First-principles data

crystal & symmetry & method & remark & alloy formation enthalpy from the Fm-3m parent compounds PdTl2Cl6 and PdTl2Br6 [meV atom⁻¹] \\
\hline
PdTl2BrCl5 & I4mm, No. 107 & HSE12 & doubtful: it includes the strain energy of another functional's geometry & 1.525 \\